Calculated properties

crystal	system	theory	remark	⁶⁷Zn quadrupolar coupling constant C_Q [MHz]
amorphous InGaZnO4 of low density (5.24 g/cm³)	Zn atom (bonded to 3 O and 1 H; to 3 O without the defect; 1.75 Å from the defect) at interstitial H (charge -1; as H on metal; nearest metals Zn at 1.7 Å, Zn at 1.8 Å, Ga at 3.3 Å, In at 3.5 Å and In at 3.6 Å)	LAK on r2SCAN geometries	such values missed their lab check; a learned potential made the glass; usually not the lowest form at this charge; includes a lasting rearrangement of the glass	17.3